Computed values

Compound	Symmetry	System	Theory	Result
Ba$_2$TiTaO$_6$	P4/mmm	biaxial ε$_∥$ = +1%, (001) plane	MACE-MPA-0 (machine-learned potential)	energy difference ΔE with respect to the unstrained lattice 2.616 meV per atom; mean in-plane stress (negative in compression) 2.989 GPa
InGa3PAs3	Pm	-2.25% uniaxial strain along [010]	AM05	energy difference ΔE with respect to the unstrained lattice 3.998 meV per atom; uniaxial stress (tension positive) -2.410 GPa